IrNi$_{2}$PtTi$_{2}$Tl$_{2}$ (P-4m2, No. 115) was studied in PBEsol+DMFT, where its largest persistent d-electron local moment in the paramagnet equals 0.193 μ_B, its largest instantaneous d-electron local moment equals 1.576 μ_B and its m*/m$_{band}$ equals 1.333. MgPbS$_{4}$Sn$_{2}$ (P2/m, No. 10) was studied in PET-OMAD-S (machine-learned potential), where its B$_{0}$ equals 62 GPa. Sn2CrTe2F2 (P-4m2) (+4.5% biaxial strain in the (001) plane) was studied in DFT-PBEsol (remark: not the ground state), where its net spin moment equals 0.00 μB per atom. Within DFT-PBEsol, Ba$_{2}$S$_{6}$SnTi (P4mm, No. 99) (-2.4% (001) biaxial strain) is found to have a density of states within about 0.2 eV of the Fermi energy of 0.262 states/eV per atom.